DFT results

With DFT-r2SCAN, we obtain for Ag₃HfF₇ (silver hafnium fluoride) (No. 8) a bandgap pressure coefficient αP of -57.6 meV/GPa, a calculated band gap volume deformation potential of 2.29 eV, a calculated V(∂Eg^dir/∂V) of 1.36 eV and a bulk modulus of 39.7 GPa.